First-principles data

ScNi2Si2 (space group I4/mmm), (001) surface, ending in Sc over Si and, on the other side, ending in Si over 2 Ni by r²SCAN → γ_avg 1.93 J/m², directionally averaged mean tensile surface stress f 0.1 N/m